DFT results

DFT-r2SCAN gives Rb2Hf2O5 (space group C2/m) a volume of 19 Å³ per atom.